First-principles data

DFT-LDA predicts that the neutral Sc vacancy (site 3 of 3) in triclinic Sc5O2 (P-1, triclinic) (28-atom cell, Sc-rich) (remark: doubtful: it includes the strain energy of another functional's geometry) has an E_f of 2.54 eV.

mBEEF predicts that a neutral Au-on-Zn antisite (site 1 of 3) in La2AuZn4Al3 (P-4m2) (30-atom cell, from the pure elements) (remark: doubtful: it includes the strain energy of another functional's geometry) has an E_f of -1.04 eV.

OFR2 gives a neutral Mo interstitial in WTiMo2Se8 (Pmm2) (24-atom cell, from the pure elements) (remark: doubtful: it includes the strain energy of another functional's geometry) an E_f of 2.83 eV.

GGA-PBEsol predicts that the neutral Rh vacancy in tetragonal RhLa4 (I4_1/amd, tetragonal) (30-atom cell, Rh-rich) has an E_f of 2.14 eV.